r2SCAN+rVV10 predicts that a surface Si atom (bonded to 3 N, and to N of the adsorbate; 0.2 Å below the adsorbate-free surface's top heavy atom; one of 2 alike) beside intact adsorbed HfCp(NMe2)3 on bare β-Si3N4 (0001) surface (0.67 nm⁻² coverage) (remark: the surface is metastable, as it has a lower form; partly dissociated, with a bond stretched by over 18%; at best metastable, as a reacted form is lower) has a d_min(Si–N) of 1.67 Å, a largest bond length d(Si–N) of 1.80 Å and a bond length between surface Si and adsorbate N of 1.81 Å.